Computed values

the rubidium palladium selenide Rb2Pd3Se4 (Fmmm) was studied in r2SCAN meta-GGA (remark: without LO-TO splitting), where its highest zone-center phonon frequency equals 248 cm-1.